Within r2SCAN+rVV10, GaMe3 adsorbed on fluorinated rutile GeO2(110), with 5.6 terminal F and 5.6 bridging F per nm² (coverage 0.93 per nm², intact) (remark: the gap nearly closes, so it's sensitive to the cell and method) is found to have a nonlocal correlation contribution to the adsorption energy (dispersion) of -0.32 eV.